Q: What does r²SCAN+rVV10 shifted to the HSE06 gap give for KPuSn2Cl8 in P-1?
A: The long-wavelength limit of the optical refractive index n_∞ is 1.80, the optical permittivity ε_opt is 3.23, the n at 589 nm is 1.83, the optical birefringence (λ → ∞) is 0.048, the birefringence value (Δn) at λ = 589 nm is 0.054 and the Abbe number V_d is 33.

Task: estimate the r²SCAN+rVV10 shifted to the HSE06 gap result for TlCrP2Se7 in C2.
Answer: long-wavelength limit of the optical refractive index n_∞ 2.76, optical permittivity ε_opt 7.60, n at 589 nm 3.20, optical birefringence (λ → ∞) 0.185, birefringence value (Δn) at λ = 589 nm 0.354 and photon energy at which the direct absorption coefficient reaches 1 μm⁻¹ 2.24 eV

Q: What does r²SCAN shifted to the HSE06 gap+SOC give for TlRbCs₂I₄ in P2/m?
A: The long-wavelength limit of the optical refractive index n_∞ is 1.85, the optical permittivity ε_opt is 3.43, the n at 589 nm is 1.92, the optical birefringence (λ → ∞) is 0.013, the birefringence value (Δn) at λ = 589 nm is 0.019 and the Abbe number V_d is 16.

Task: estimate the r²SCAN shifted to the HSE06 gap result for ZrCuTlSe₃ in Cmcm.
Answer: long-wavelength limit of the optical refractive index n_∞ 3.23, optical permittivity ε_opt 10.5, n at 589 nm 3.75, optical birefringence (λ → ∞) 0.341, birefringence value (Δn) at λ = 589 nm 0.840 and photon energy at which the direct absorption coefficient reaches 1 μm⁻¹ 1.21 eV

Task: estimate the r²SCAN+rVV10 shifted to the HSE06 gap result for Ca₂SrP₂ in P-3m1.
Answer: long-wavelength limit of the optical refractive index n_∞ 2.47, optical permittivity ε_opt 6.10, n at 589 nm 2.74, optical birefringence (λ → ∞) 0.041, birefringence value (Δn) at λ = 589 nm 0.056 and photon energy at which the direct absorption coefficient reaches 1 μm⁻¹ 2.74 eV

Task: estimate the r²SCAN+rVV10 shifted to the HSE06 gap result for C₁₃H₁₂HgN₈ in P-1.
Answer: long-wavelength limit of the optical refractive index n_∞ 1.98, optical permittivity ε_opt 3.94, n at 589 nm 2.12, optical birefringence (λ → ∞) 0.654, birefringence value (Δn) at λ = 589 nm 0.814 and Abbe number V_d 7.3

Q: What does r²SCAN shifted to the HSE06 gap give for U₃PtCs₂O₁₂ in R-3m?
A: The long-wavelength limit of the optical refractive index n_∞ is 2.12, the optical permittivity ε_opt is 4.49, the n at 589 nm is 2.21, the optical birefringence (λ → ∞) is 0.089, the birefringence value (Δn) at λ = 589 nm is 0.102 and the Abbe number V_d is 16.

Q: What does r²SCAN shifted to the HSE06 gap give for GaNiTa in F-43m?
A: The long-wavelength limit of the optical refractive index n_∞ is 5.08, the optical permittivity ε_opt is 25.8, the n at 589 nm is 5.70, the photon energy at which the direct absorption coefficient reaches 1 μm⁻¹ is 0.49 eV, the calculated onset energy in excess of the band gap E_g is 0.03 eV and the photon energy at which the direct absorption coefficient reaches 10 μm⁻¹ is 1.20 eV.